{"formula": "Sn2Ga3In7", "sg": "P2/m", "xc": "r²SCAN", "formation energy [eV per atom]": 0.08}
{"formula": "Ga3Ru2Ca", "sg": "P6/mmm", "xc": "r²SCAN", "formation energy [eV per atom]": -0.40}